| Formula | Space group | Case | Functional | Remark | Common logarithm of the equilibrium O-to-host atom ratio in solid solution at 100 °C | Common logarithm of the equilibrium O-to-host atom ratio in solid solution at 400 °C | Common logarithm of the equilibrium O-to-host atom ratio in solid solution at 800 °C |
|---|---|---|---|---|---|---|---|
| Si₂Ti | Cmcm, No. 63 | Oᵢ center, H₂O and H₂ partial pressures of 1 bar each, compound formation neglected | RPBE on rescaled r²SCAN geometries | not checked against measurements | -29.0 | -17.2 | -11.5 |
| Ru | P6₃/mmc, No. 194 | Oᵢ center, H₂O and H₂ partial pressures of 1 bar each, compound formation neglected | r²SCAN+rVV10 on rescaled r²SCAN geometries | the same calculation in r2SCAN missed its lab check on heats of solution | -48.8 | -28.0 | -18.3 |
| Al₂Cu | I4/mcm, No. 140 | Oᵢ center, 1 bar O₂ atmosphere, in the absence of compound formation | RPBE on rescaled r²SCAN geometries | not checked against measurements; beyond the dilute limit, so only a formal value | 38.7 | 19.2 | 10.2 |
| TaN | P-6m2 | interstitial O, under 1 bar of O2, if no compound forms | r²SCAN+rVV10 on rescaled r²SCAN geometries | not checked against measurements | -6.7 | -6.1 | -5.8 |
| Hf | P63/mmc | O trapped at a vacancy, vacancies in equilibrium, under 1 bar each of H2O and H2, if no compound forms | PBEsol on rescaled r²SCAN geometries | not checked against measurements; a site further from the vacancy may bind it more; beyond the dilute limit, so only a formal value | 11.3 | 5.7 | 3.3 |
| AlNi | Pm3̄m, No. 221 | Oᵢ center, 1 bar O₂ atmosphere, in the absence of compound formation | r²SCAN+rVV10 on rescaled r²SCAN geometries | not checked against measurements; beyond the dilute limit, so only a formal value | 4.8 | 1.3 | -0.3 |
| Pd | Fm-3m | O trapped at a vacancy, vacancies in equilibrium, under 1 bar of O2, if no compound forms | DFT-r2SCAN | not checked against measurements; run without spin, though r2SCAN would give the crystal moments | -16.9 | -11.0 | -8.2 |
| Ti2AlC | P63/mmc | interstitial O, under 1 bar each of H2O and H2, if no compound forms | RPBE on rescaled r²SCAN geometries | not checked against measurements; beyond the dilute limit, so only a formal value | 12.2 | 5.6 | 2.7 |
| Ta | Im3̄m, No. 229 | O bound to a monovacancy, exposed to H₂O and H₂ at 1 bar each, equilibrium vacancy population, compound formation suppressed | r²SCAN+rVV10 on rescaled r²SCAN geometries | not checked against measurements | -5.4 | -3.6 | -2.6 |
| Nb | Im3̄m, No. 229 | Oᵢ center, H₂O and H₂ partial pressures of 1 bar each, compound formation neglected | PBEsol on rescaled r²SCAN geometries | the same calculation in r2SCAN missed its lab check on heats of solution; beyond the dilute limit, so only a formal value | 19.5 | 10.1 | 5.9 |
| RuSi | Pm3̄m, No. 221 | Oᵢ center, 1 bar O₂ atmosphere, in the absence of compound formation | RPBE on rescaled r²SCAN geometries | not checked against measurements | -31.2 | -19.0 | -13.3 |
| Zr | P6₃/mmc, No. 194 | Oᵢ center, 1 bar O₂ atmosphere, in the absence of compound formation | PBEsol on rescaled r²SCAN geometries | the same calculation in r2SCAN missed its lab check on heats of solution; beyond the dilute limit, so only a formal value | 73.1 | 38.5 | 22.5 |